Calculated properties

r2SCAN+U gives CuF6Ge (P-1) a bulk modulus of 39 GPa.

r2SCAN+rVV10 predicts that SSeTi (R3m) has a bulk modulus of 52 GPa.

r²SCAN gives the lithium titanium nitride LiTi2N3 (C2/c) a bulk modulus of 209 GPa.

r²SCAN gives F2Gd2O4TeY2 (P2_1/c) a bulk modulus of 88 GPa.

r²SCAN gives Br4H4LiNZn (Pna2_1) a bulk modulus of 10 GPa.

r2SCAN+U predicts that the barium copper oxide BaCu2O4 (P4/mnc) has a bulk modulus of 63 GPa.

r²SCAN gives the calcium cadmium hafnium oxide CaCdHf2O6 (R3) a bulk modulus of 148 GPa.

r²SCAN gives LiB (Fd-3m) a bulk modulus of 127 GPa. Experimentally, LiB (P63/mmc) has a bulk modulus of 48 GPa.

r2SCAN+U+rVV10 gives Br2MnPbS (Pnma) a bulk modulus of 39 GPa.

r²SCAN predicts that the tantalum molybdenum nitride TaMo4N3 (P-6m2) has a bulk modulus of 328 GPa.

r²SCAN gives the lithium zinc oxide Li6Zn13O16 (P-43n) a bulk modulus of 128 GPa.

r2SCAN+U predicts that W5TeO18 (P-3) has a bulk modulus of 65 GPa.